Simulation summary

Task: estimate the DD-RSH-CAM result for Br on As's site in zinc-blende AlAs in F-43m.
Answer: r_min(Br–Al), charge state q = +2 2.71 Å, distance of the Br atom from the lattice site, charge +2 0.04 Å, r_min(Br–Al), charge state q = +1 2.63 Å, distance of the Br atom from the lattice site, charge +1 0.10 Å, r_min(Br–Al), charge state q = 0 2.63 Å and distance of the Br atom from the lattice site, charge 0 0.07 Å